Computed values

With DFT (PBEsol), we obtain for palladium sulfide (Pd$_3$S$_2$) (R32, no. 155) a lowest zone-centre optic mode frequency (negative when imaginary) of 120.1 cm-1. With DFT (PBEsol), we obtain for cesium rubidium calcium chloride (CsRbCaCl$_4$) (I4mm, no. 107) (+2.4% biaxial strain in the (001) plane) a cell volume per atom of 34.8 Å^3/atom. With r²SCAN+rVV10, we obtain for Hf$_3$SSe$_9$Sn$_2$ (P3m1, no. 156) a density of 6.600 g/cm^3, an average nearest-neighbor distance of 2.668 angstrom, a lattice constant a of 3.767 angstrom, a unit-cell parameter c of 31.03 angstrom and a mean distance between the tin site and the 6 closest atoms of 2.697 angstrom. With r²SCAN+D3(BJ), we obtain for platinum selenide (PtSe$_2$) (R$\bar{3}$m, no. 166) a lattice constant a of 3.692 angstrom, a unit-cell parameter c of 17.17 angstrom, a density of 8.680 g/cm^3, an average nearest-neighbor distance of 2.507 angstrom, a shortest Se–neighbor distance in the first coordination shell of 2.507 angstrom and a longest center-to-vertex distance in the Se coordination polyhedron of 2.507 angstrom. As measured, PtSe2 (P-3m1) has a density of 9.53 g/cm³.